First-principles data

crystal & space group & case & theory & remark & ΔE_sub [eV] \\
\hline
ordered Mg0.4Cd0.2Zn0.4O & I-4m2 & Au_Mg center, substitution level 1/10 & HSE06 & doubtful: it includes the strain energy of another functional's geometry & 7.27 \\
F8HfSn2 & - & Ga_Sn center in a sheet, substitution level 1/8 & PET-OMat-S (machine-learned potential) & - & 1.37 \\
CdZn6S7 & R3m & B substituting for Zn (site 2 of 6), 1 in 18 & SevenNet-l3i5 (machine-learned potential) & - & 2.17 \\
AgCu4Ti & F-43m & Li_Cu center, substitution level 1/16 & PET-OMat-S (machine-learned potential) & - & 0.01 \\